Calculated properties

Al2ZnCuDy [No. 107]; PBEsol (remark: 4f moments left out); magnetization M: 0.0 Bohr magnetons per atom
Mg3B4O [R-3m]; r2SCAN; crystallographic density D_x: 2.88 g cm⁻³; E_hull (compound itself excluded from the hull): 52 meV per atom; atomisation energy per atom: 4.92 eV atom⁻¹; DOS at the Fermi level: 0.17 per eV per atom